First-principles data

NiPd9Sn2 (space group P4/mmm, no. 123) by DFT (r2SCAN) (remark: not the ground state; doubtful) → DOS within ~0.4 eV of EF 1.009 states/eV per atom, polycrystalline shear modulus in the Voigt-Reuss-Hill approximation 47.27 GPa, E_Hill 130.0 GPa, single-crystal elastic constant C11 206.9 GPa, single-crystal elastic constant C12 155.4 GPa, single-crystal elastic constant C13 157.8 GPa